Calculated properties

an O vacancy near the interface of amorphous HfO2 on amorphous InGaZn4O7, 1.0 Å into the amorphous HfO2 from interface 1, at a site bonded to 2 Hf + 1 Zn
functional: HSE06
remark: one site in one model; one charge is only metastable; the defect moves or rebonds away from this site; not converged with the cell's size; a charge may be bound only by the small cell; a lower structure may be missing; this method missed its lab check
(+2/+1) charge transition level above the VBM of amorphous InGaZn4O7: 5.23 eV
trap depth below the conduction band of amorphous InGaZn4O7, +2/+1 transition: -2.75 eV
(+2/+1) charge transition level above the VBM of amorphous HfO2: 4.96 eV
trap depth below the conduction band of amorphous HfO2, +2/+1 transition: 0.59 eV